First-principles data

CH₃Cl on the mixed aluminum/scandium-terminated Al₃Sc (111) surface by rev-vdW-DF2 => shortest Cl–Sc bond length between adsorbate and surface 2.70 angstrom, internal C-H bond length of the adsorbate 1.09 angstrom, internal C-Cl bond length of the adsorbate 1.82 angstrom